Computed values

- RbAu3Se2 (P-3m1, no. 164), (0001)-plane biaxial strain: +3.6%: DFT-PBEsol hole eff. mass (directional harmonic avg.) 0.440 m₀, energy relative to the unstrained structure 4.685 meV per atom, average in-plane stress (σxx + σyy)/2 (tensile > 0) 0.708 GPa
- Zr2HfGeSi2N8 (Cm): MACE-MPA-0 (machine-learned potential) B0 133 GPa
- FeWSn2 (P21), +1.6% biaxial strain in the (010) plane: PET-OMat-S (machine-learned potential) energy relative to the unstrained structure 4.955 meV per atom, average in-plane stress (σxx + σyy)/2 (tensile > 0) 2.692 GPa
- Ta5TiC6 (C2/m, no. 12): DFT-PBEsol cell volume per atom 10.8 A^3/atom